DFT results

thortveitite-type Cd₂V₂O₇; r2SCAN+U; incompressibility 96 GPa
Cs₂LuInCl₆ (R-3); r2SCAN+rVV10; mass density 3.83 g/cm³; energy above the convex hull of competing phases 36 meV per atom; atomisation energy per atom 3.91 eV/atom
CuB₂AsS₂ (I-4m2); HSE06; theoretical energy gap 1.06 eV
In₂AlRhS₆ (R3); r2SCANh; theoretical E_g^dir 2.20 eV; mass density 4.76 g/cm³; energy above the convex hull of competing phases 46 meV per atom
EuZnBiSb (I4/mmm); r²SCAN; maximum local magnetic moment 6.90 Bohr magnetons; saturation magnetic polarisation J_s 0.00 T; abs((N_↑ − N_↓)/(N_↑ + N_↓)) at E_F 0.0 %; energy gain of the FM state over the most stable alternative spin configuration -12 meV per magnetic atom
TlInSi₂Se₆ (P1); r2SCAN+rVV10; net magnetization 0.00 Bohr magnetons per atom
VReCl6 (R-3); r2SCAN+U; formation energy per atom -1.08 eV/atom
NaBC (P6₃/mmc); HSE06; theoretical energy gap 1.47 eV
CsYMnSe₃ (Cmcm); r²SCAN; mass density 4.56 g/cm³; energy above the convex hull of competing phases -9 meV per atom; atomisation energy per atom 4.30 eV/atom
CsLuZn₃Se₅ (R3m); G₀W₀@r2SCAN; smallest direct quasiparticle gap from G0W0 on top of r2SCAN 3.03 eV; r2SCAN-based G0W0 direct–fundamental gap difference 0.00 eV
SrCa₂SbN (P4/mmm); r²SCAN; incompressibility 58 GPa
DyI₃ (Cmcm); rev-vdW-DF2; average volume per atom 35.7 A^3/atom
WReBeC2 (R-3m); r²SCAN; average volume per atom 9.6 A^3/atom
Na₈Li₁₅F₂₃ (P-1); r2SCAN+rVV10; average volume per atom 10.0 A^3/atom
Yb₂InSi₂ (P4/mbm); r²SCAN; mass density 7.97 g/cm³; atomisation energy per atom 3.80 eV/atom; density of states at the Fermi level 0.85 per eV per atom
Mn₃Os (Immm); r²SCAN; theoretical energy gap 0.00 eV
RbIO₃ (R3m); PBE; mass density 4.32 g/cm³; energy above the convex hull of competing phases -133 meV per atom; atomisation energy per atom 3.21 eV/atom [measured: density 4.56 g/cm³]
ScCo₃Be₂ (P6/mmm); PBE; formation energy per atom -0.27 eV/atom
Al₃RhO₆ (P-1); r2SCAN+rVV10; formation energy per atom -2.71 eV/atom
ordered Cs₁.₅Rb₀.₅Te (Pmc2₁); r²SCAN; net magnetization 0.00 Bohr magnetons per atom
Nb2SiTe4 (P21/c); PBE; theoretical E_g^dir 0.57 eV
Cu₂B₃S₄ (C2/m); r²SCAN; mass density 3.94 g/cm³; atomisation energy per atom 4.49 eV/atom
LiMnO₃H₃ (R3c); the learned potential PET-OMATPES, at its own relaxed structure and not DFT's; MLIP-relaxed volume 7.75 A^3/atom; formation energy ΔE_f with structures relaxed and evaluated by a machine-learned interatomic potential -1.466 eV/atom; ML-potential decomposition energy (negative if stable, all structures relaxed with the same potential) 43 meV per atom
KBS₂O₈ (I-4); HSE06; theoretical energy gap 8.15 eV